Computed values

crystal & space group & theory & result \\
\hline
ZnIn2Se4 & I-4 & r2SCAN+rVV10 & electrons per atom (filled shells, Zn 3d) 10; band centre from the valence band top (filled shells, Zn 3d) -6.31 eV; electrons per atom (filled shells, In 5s) 1.0; band centre from the valence band top (filled shells, In 5s) -5.88 eV; electrons per atom (filled shells, In 5p) 1.6; electrons per atom (filled shells, Se 4p) 4.7 \\
SrGe2 & P6_3mc & DFT (r2SCAN) & electrons per atom (filled shells, Ge 4s) 1.5; band centre from the Fermi level (filled shells, Ge 4s) -9.15 eV; electrons per atom (filled shells, Ge 4p) 3.1; band centre from the Fermi level (filled shells, Ge 4p) -3.43 eV \\
K4CeY3S8 & R-3m & r2SCAN+rVV10 & electrons per atom (filled shells, K 3p) 6.0; band centre from the valence band top (filled shells, K 3p) -14.65 eV; electrons per atom (filled shells, Ce 5d) 1.8; electrons per atom (filled shells, Ce 4f) 1.2; band centre from the valence band top (filled shells, Ce 4f) -0.31 eV; electrons per atom (filled shells, Y 4d) 1.7 \\
Ti4MnGa3 & Pmm2 & DFT (r2SCAN) & electrons per atom (filled shells, Ti 3d) 2.9; band centre from the Fermi level (filled shells, Ti 3d) -1.47 eV; electrons per atom (filled shells, Mn 3d) 5.7; band centre from the Fermi level (filled shells, Mn 3d) -2.68 eV; electrons per atom (filled shells, Ga 4s) 1.1; band centre from the Fermi level (filled shells, Ga 4s) -6.91 eV \\
Y2RhIrGe2 & Pmc2_1 & DFT (r2SCAN) & electrons per atom (filled shells, Ge 4s) 1.3; band centre from the Fermi level (filled shells, Ge 4s) -9.32 eV; electrons per atom (filled shells, Ge 4p) 2.9; band centre from the Fermi level (filled shells, Ge 4p) -3.36 eV \\
Ti5MoPd4 & P4/mmm & DFT (r2SCAN) & electrons per atom (filled shells, Ti 3d) 2.8; band centre from the Fermi level (filled shells, Ti 3d) -1.98 eV; electrons per atom (filled shells, Mo 4d) 5.5; band centre from the Fermi level (filled shells, Mo 4d) -1.78 eV; electrons per atom (filled shells, Pd 4d) 9.2; band centre from the Fermi level (filled shells, Pd 4d) -4.08 eV \\
Mg5In6Bi & Immm & DFT (r2SCAN) & electrons per atom (filled shells, Bi 6p) 3.4; band centre from the Fermi level (filled shells, Bi 6p) -3.27 eV \\
YMg5Pd2 & Immm & DFT (r2SCAN) & electrons per atom (filled shells, Y 4d) 2.1; band centre from the Fermi level (filled shells, Y 4d) -1.84 eV; electrons per atom (filled shells, Pd 4d) 9.6; band centre from the Fermi level (filled shells, Pd 4d) -3.40 eV \\